Calculated properties

GGA-PBEsol run on CoGe in Pnma, (001) surface, 12.1 Å film finished: specific surface energy = 2.06 J/m²
GGA-PBEsol run on Pt2Sn3 in R-3c (remark: doubtful) finished: DOS within ~0.2 eV of EF = 0.356 states/eV per atom